{"formula": "Ca2ZnTiO5", "sg": "No. 46", "xc": "DFT-r2SCAN", "theoretical density [g/cc]": 4.06, "signed distance to the hull of all other phases (positive above) [meV/atom]": 39, "atomization energy per atom [eV per atom]": 5.68}
{"formula": "Bi2HgO4", "sg": "No. 12", "xc": "r2SCAN+rVV10", "theoretical density [g/cc]": 8.82, "signed distance to the hull of all other phases (positive above) [meV/atom]": 53, "atomization energy per atom [eV per atom]": 3.50}
{"formula": "BaSiSe2S", "sg": "No. 62", "xc": "DFT-r2SCAN", "theoretical density [g/cc]": 4.31, "signed distance to the hull of all other phases (positive above) [meV/atom]": 64, "atomization energy per atom [eV per atom]": 4.31}
{"formula": "TiNbAl2", "sg": "No. 38", "xc": "DFT-r2SCAN", "theoretical density [g/cc]": 4.89, "signed distance to the hull of all other phases (positive above) [meV/atom]": 77, "atomization energy per atom [eV per atom]": 4.94, "total DOS at the Fermi energy [per eV per atom]": 0.48}
{"formula": "Ca6Cu22Ga", "sg": "No. 225", "xc": "DFT-r2SCAN", "theoretical density [g/cc]": 6.32, "signed distance to the hull of all other phases (positive above) [meV/atom]": 38, "atomization energy per atom [eV per atom]": 3.59, "total DOS at the Fermi energy [per eV per atom]": 0.28}
{"formula": "K4SnS4", "sg": "No. 218", "xc": "r2SCAN+rVV10", "theoretical density [g/cc]": 2.46, "signed distance to the hull of all other phases (positive above) [meV/atom]": -41, "atomization energy per atom [eV per atom]": 3.41}
{"formula": "NiPb", "sg": "P4/nmm", "xc": "DFT-r2SCAN", "theoretical density [g/cc]": 10.61, "signed distance to the hull of all other phases (positive above) [meV/atom]": 78, "atomization energy per atom [eV per atom]": 3.66, "total DOS at the Fermi energy [per eV per atom]": 0.64}
{"formula": "Pt5Al6O12", "sg": "P-62m", "xc": "DFT-r2SCAN", "theoretical density [g/cc]": 9.00, "signed distance to the hull of all other phases (positive above) [meV/atom]": 78, "atomization energy per atom [eV per atom]": 5.87, "total DOS at the Fermi energy [per eV per atom]": 0.14}
{"formula": "Co3Ni4ZnGa4", "sg": "No. 51", "xc": "DFT-r2SCAN", "theoretical density [g/cc]": 8.91, "signed distance to the hull of all other phases (positive above) [meV/atom]": 40, "atomization energy per atom [eV per atom]": 4.06, "total DOS at the Fermi energy [per eV per atom]": 0.60}
{"formula": "MgPd3TlSb", "sg": "No. 156", "xc": "r2SCAN+rVV10", "theoretical density [g/cc]": 10.51, "signed distance to the hull of all other phases (positive above) [meV/atom]": 77, "atomization energy per atom [eV per atom]": 3.81, "total DOS at the Fermi energy [per eV per atom]": 0.29}
{"formula": "Ti2V3Ru2Cd3", "sg": "No. 123", "xc": "DFT-r2SCAN", "theoretical density [g/cc]": 8.09, "signed distance to the hull of all other phases (positive above) [meV/atom]": 88, "atomization energy per atom [eV per atom]": 4.17, "total DOS at the Fermi energy [per eV per atom]": 0.74}
{"formula": "PrRhS3", "sg": "No. 62", "xc": "DFT-r2SCAN", "theoretical density [g/cc]": 5.72, "signed distance to the hull of all other phases (positive above) [meV/atom]": 99}
{"formula": "Ba2SrZrH2O4", "sg": "P21/c", "xc": "DFT-r2SCAN", "theoretical density [g/cc]": 5.23, "atomization energy per atom [eV per atom]": 5.28}
{"formula": "Cu6TiSi2S9", "sg": "No. 44", "xc": "DFT-r2SCAN", "theoretical density [g/cc]": 4.02, "signed distance to the hull of all other phases (positive above) [meV/atom]": 24, "atomization energy per atom [eV per atom]": 4.21}
{"formula": "CuZr2O5", "sg": "No. 14", "xc": "r2SCAN+U+rVV10", "theoretical density [g/cc]": 5.94, "signed distance to the hull of all other phases (positive above) [meV/atom]": 66}
{"formula": "Ga2S3", "sg": "No. 36", "xc": "DFT-r2SCAN", "theoretical density [g/cc]": 3.52, "signed distance to the hull of all other phases (positive above) [meV/atom]": 10, "atomization energy per atom [eV per atom]": 3.69, "lab value": "Ga2S3 (Cc): cohesive energy = 3.92 eV per atom (heats of formation); Ga2S3 (α): density = 3.65 g/cm³"}
{"formula": "La8PtUTa6O32", "sg": "No. 1", "xc": "DFT-r2SCAN", "theoretical density [g/cc]": 7.82, "signed distance to the hull of all other phases (positive above) [meV/atom]": 32, "atomization energy per atom [eV per atom]": 7.11}
{"formula": "A15 Ta3Sn", "xc": "DFT-r2SCAN", "theoretical density [g/cc]": 14.82, "signed distance to the hull of all other phases (positive above) [meV/atom]": 0, "atomization energy per atom [eV per atom]": 6.87, "total DOS at the Fermi energy [per eV per atom]": 1.21}
{"formula": "KSr2Cr4P4", "sg": "No. 99", "xc": "r2SCAN+rVV10", "theoretical density [g/cc]": 3.66, "signed distance to the hull of all other phases (positive above) [meV/atom]": 28, "atomization energy per atom [eV per atom]": 3.81, "total DOS at the Fermi energy [per eV per atom]": 0.49}
{"formula": "Ti2InO", "sg": "No. 194", "xc": "r2SCAN+rVV10", "theoretical density [g/cc]": 6.67, "atomization energy per atom [eV per atom]": 5.31, "total DOS at the Fermi energy [per eV per atom]": 0.681}
{"formula": "AcCu2Si2", "sg": "No. 139", "xc": "DFT-r2SCAN", "theoretical density [g/cc]": 7.51, "signed distance to the hull of all other phases (positive above) [meV/atom]": -28, "atomization energy per atom [eV per atom]": 4.65, "total DOS at the Fermi energy [per eV per atom]": 0.29}
{"formula": "Ni4O(OH)4F2", "sg": "No. 127", "xc": "r2SCAN+U", "theoretical density [g/cc]": 3.87, "signed distance to the hull of all other phases (positive above) [meV/atom]": 46}
{"formula": "hexagonal Ge2Sb2Te5", "sg": "P-3m1", "xc": "r2SCAN+D4", "theoretical density [g/cc]": 6.17, "signed distance to the hull of all other phases (positive above) [meV/atom]": 30, "total DOS at the Fermi energy [per eV per atom]": 0.05, "lab value": "density = 6.35 g/cm³ (trigonal, single crystal, X-ray density)"}
{"formula": "MnFe2GaO6", "sg": "No. 2", "xc": "r2SCAN+U", "theoretical density [g/cc]": 5.48, "signed distance to the hull of all other phases (positive above) [meV/atom]": 37}